First-principles data

Calculations on a Ga atom (bonded to 4 O; 3.16 Å from the defect) at an O vacancy holding one H (charge -1; as H on metal; the missing O was bonded to 2 Ga and 1 Zn; nearest metals Ga at 2.0 Å, Ga at 2.2 Å, In at 2.6 Å, Zn at 2.6 Å and Ga at 3.3 Å) in amorphous InGaZnO4 of low density (5.24 g/cm³) with LAK on r2SCAN geometries (remark: such values missed their lab check; a learned potential made the glass; it may ionize in a larger cell; metals trap two of the electrons, and in HSE06 such forms are almost never as stable as charge +1; the sign means little, as η is near 1) yield a gallium-71 quadrupolar coupling C_Q of 16.7 MHz.